First-principles data

PrAl2Si2 (P-3m1) by PBE -> K0 75 GPa
Be₂₀ReB₂ (Fd-3m, No. 227) by r2SCAN -> K0 153 GPa